Calculated properties

DSH gives Sn2H4O2SSe in Pc a computed bandgap of 3.98 eV.
SevenNet-0 (machine-learned potential) predicts that Cu2Ag2Rh3 in I4mm has an atomic volume of 14.5 Å3/atom.
HISS predicts that Ga8C4S2TeSe in Imm2 has a computed bandgap of 0.00 eV.
rVV10 gives C4H9N5 in C2/c an electron effective mass m* of 3.96 m0.